DFT results

[PBEsol] tetragonal K2Ca2PAs (P4mm, no. 99): computed direct band gap = 1.670 eV
[PET-OMAD-S (machine-learned potential)] Au3AsTe4 (I-42m), +1.5% biaxial strain in the (001) plane: average volume per atom = 30 Å^3/atom
[SOGGA] monoclinic Al2In2PAs3 (C2/m, no. 12), (001) plane strained biaxially by +1.2%: mean density of states in a window of roughly ±0.2 eV centred on EF = 0.398 states/eV per atom, strain energy Es = 2.416 meV atom⁻¹, average in-plane stress (tensile positive) = 1.681 GPa
[r2SCAN] baddeleyite-type LuOF: highest Gamma-point phonon wavenumber of the calculated cell = 638.1 cm^-1
[PET-MAD-S 1.6 (machine-learned potential)] Ba2YTaO6 (I4/m) (remark: without LO-TO splitting): highest phonon wavenumber at q = 0 (without LO–TO splitting) = 798 cm^-1
[OFR2] rhombohedral MnAgF6 (R-3, no. 148), at the lattice parameters of ReAgF6: mean density of states in a window of roughly ±0.2 eV centred on EF = 0.740 states/eV per atom, DOS spin polarization near EF = 99.40 %, largest atomic spin magnetic moment = 2.443 μ_B
[DD-r2SCANH+SOC] triclinic Sn3Pb5O12 (P1, no. 1), (001) plane strained biaxially by +1%: computed direct band gap = 2.065 eV
[LDA] orthorhombic MgAl2Se4 (Cccm, no. 66): computed direct band gap = 1.337 eV
[PET-OMat-S (machine-learned potential)] hexagonal ZrPtGe (P63mc, no. 186): heat of formation = -0.9 eV atom⁻¹
[PBEsol] tetragonal RbKCa2P2 (P4mm, no. 99): orientationally averaged effective hole mass (harmonic average) = 0.914 m0, Hill-averaged shear modulus GH = 11.40 GPa, Young's modulus (Voigt–Reuss–Hill average) = 29.80 GPa, elastic modulus C11 = 52.68 GPa, elastic modulus C12 = 4.94 GPa
[PBEsol] monoclinic NaLi3Sr2Te4 (Cm, no. 8): computed E_gap = 2.4 eV
[PBEsol] cubic CrPdNi4 (F-43m, no. 216) (remark: not the ground state): average volume per atom = 12 Å^3/atom
[PBEsol] rhombohedral Cs3SbTe3 (R3m, no. 160): elastic modulus C13 = 7.71 GPa, elastic modulus C33 = 31.51 GPa, elastic modulus C44 = 5.95 GPa, νH = 0.262, longitudinal wave speed cL in a polycrystal = 2.048 km/s, vt (polycrystal) = 1.163 km/s
[HSE06] tetragonal Ba2NbS2Se2 (I4/mmm, no. 139) (remark: without LO-TO splitting): highest phonon wavenumber at q = 0 (without LO–TO splitting) = 358 cm^-1
[HSE06] monoclinic MgCu2In2S5 (Cm, no. 8), (010) plane strained biaxially by +1.5%: average volume per atom = 22 Å^3/atom
[r2SCAN] tetragonal AlGa2PAs2 (I-4m2, no. 119), uniaxially strained by +3% along [100], zero transverse strain (remark: without LO-TO splitting): highest phonon wavenumber at q = 0 (without LO–TO splitting) = 382 cm^-1